| Compound | System | Functional | Remark | Mean bridging-anion bond angle between neighbouring octahedra [degrees] |
|---|---|---|---|---|
| Ruddlesden-Popper phase Ba₅Sn₄O₁₃ | I4/mmm space group, no applied stress, a ≤ b in the frame of the ideal RP cell | DFT-PBEsol | not checked against measurements; its symmetry isn't settled | 179.3 |